Calculated properties

1. gaseous Zr(OMe)3(OSiMe3)⁻, doublet, anion of: trimethoxo(trimethylsiloxo)zirconium: ωB97X-D3(BJ) (remark: the ion is at best metastable) Hirshfeld charge q(Zr) 0.55 e, lowest Hirshfeld group charge among the methoxy ligands -0.37 e, highest net Hirshfeld charge of any OCH3 ligand -0.35 e, net Hirshfeld charge on the Me3SiO ligand -0.47 e, integrated spin density on the Zr atom (Hirshfeld partitioning) 0.82, minimum spin population on one MeO ligand (Hirshfeld) 0.03